Calculated properties

[ωB97M-V//ωB97X-D3(BJ)] the gas-phase dissociative ionization e⁻ + MoCp(CO)(NO) → MoCp(CO) + NO⁺ + 2 e⁻ (remark: not checked against measurements; far from the other functionals; a ground state's spin is unsure): 0 K thermochemical threshold energy = 12.34 eV
[PBE0-D3(BJ)//ωB97X-D3(BJ)] gas-phase electron-impact dissociative ionization CoBr(CO)3 + e⁻ → CO⁺ + CoBr(CO)2 + 2e⁻ (remark: not checked against measurements; a ground state's spin is unsure): 0 K thermochemical threshold energy = 14.97 eV
[r²SCAN-D4//ωB97X-D3(BJ)] the gas-phase dissociative ionization e⁻ + LaF3 → LaF2 + F⁺ + 2 e⁻ (remark: not checked against measurements): 0 K thermochemical threshold energy = 24.14 eV
[ωB97M-V//ωB97X-D3(BJ)] formation of the BCl2⁺/Br⁻ ion pair in electron collisions with free BCl2Br molecules (remark: not checked against measurements): 0 K thermochemical threshold energy = 8.26 eV
[B2GP-PLYP-D3(BJ)//ωB97X-D3(BJ)] gas-phase electron-impact dissociative ionization Mo(C6H6)(CO)3 + e⁻ → CO⁺ + Mo(C6H6)(CO)2 + 2e⁻ (remark: not checked against measurements): 0 K thermochemical threshold energy = 16.37 eV
[ωB97M-V//ωB97X-D3(BJ)] CH3CCH2⁺ + F + 2e⁻ channel in electron ionization of gas-phase CH3CF=CH2, parent molecule: 2-fluoropropene: 0 K thermochemical threshold energy = 12.72 eV
[r²SCAN-D4//ωB97X-D3(BJ)] the gas-phase ion-pair formation e⁻ + ZrF4(py) → ZrF4⁻ + pyridine⁺ + e⁻, py: pyridine (remark: not checked against measurements): 0 K thermochemical threshold energy = 9.28 eV
[B2GP-PLYP-D3(BJ)//ωB97X-D3(BJ)] the gas-phase dissociative ionization e⁻ + Al(OH2) → Al + H2O⁺ + 2 e⁻ (remark: not checked against measurements; a structure keeps a stray imaginary mode; the neutral has a lower form): 0 K thermochemical threshold energy = 12.78 eV